{"formula": "Y3Rh9Sn3Si2", "sg": "P-62m", "case": "Lu dopant on an Y site, substitution level 1/6", "xc": "DFT-PBEsol", "density of states within about 0.4 eV of the Fermi level [states/eV per atom]": 0.291}
{"formula": "L12 FePt3", "case": "Ge dopant on a Pt site, substitution level 1/24", "xc": "DFT-PBEsol", "remark": "not the ground state", "density of states within about 0.4 eV of the Fermi level [states/eV per atom]": 1.062, "spin polarisation near the Fermi level [%]": -46.43, "net spin moment of the cell [μB]": 33.38, "largest spin moment on one atom [μB]": 3.259}
{"formula": "Ag3Cu2InSn2", "sg": "Pm", "case": "Au dopant on an Ag site (next to 2 Ag, 4 Cu, 2 In and 3 Sn), substitution level 1/12", "xc": "DFT-PBEsol", "density of states within about 0.4 eV of the Fermi level [states/eV per atom]": 0.316}
{"formula": "Nb5Te4", "sg": "I4/m", "case": "Pb substituting for Nb (12-fold site), 1 in 15", "xc": "DFT-PBEsol", "density of states within about 0.4 eV of the Fermi level [states/eV per atom]": 0.684}